Simulation summary

BaIr2P2 [#139]
functional: r2SCAN+rVV10
total magnetic moment per atom: 0.00 μB/atom

Nb8AlSb5 [I422]
functional: DFT-r2SCAN
mean atomic volume: 20.2 Å³/atom